1. amorphous ternary oxide containing indium and zinc in a mole ratio of 1 to 5, In atom (bonded to 6 O at 2.13 to 2.25 Å), defect-free, quenched sample 2: LAK on r²SCAN geometries (remark: such values missed their lab check, which had only other elements; a learned potential made the glass) C_Q(¹¹⁵In) 89 MHz
2. gas-phase ligand exchange ScCp2Cl + AlH3 → ScHCp2 + AlH2Cl: ωB97X-D3(BJ) distance between the newly bonded Sc and H atoms in the first product 1.82 Å, Mayer's bond order for the new scandium-hydrogen bond in the first-listed product 0.96, q_Sc (Hirshfeld, product 1) 0.40 e, length of the newly formed Al–Cl bond in the second product 2.10 Å, Mayer bond order of the new Al-Cl bond in the second product 1.18, Hirshfeld atomic charge of Al in the second reaction product 0.52 e